Computed values

We ran DFT (r2SCAN) on AlB2-type YB2 and found that its a is 3.300 Å, its lattice parameter c is 3.864 Å, its ρ_calc is 5.037 g/cc, its avg. NN distance rNN is 2.175 Å and its mean separation ⟨d⟩ between yttrium and its 12 closest neighbors is 2.713 Å. Measurements on it find a = 3.298 Å (AlB2 type) and a density of 5.07 g/cm³ (AlB2 type, calculated from lattice constants, X-ray density). We ran DFT (r2SCAN) on CaLaRu2Sn2 [P4mm] and found that its a is 4.591 Å, its lattice parameter c is 6.977 Å, its ρ_calc is 6.983 g/cc, its avg. NN distance rNN is 2.818 Å and its mean separation ⟨d⟩ between ruthenium and its 4 closest neighbors is 2.684 Å.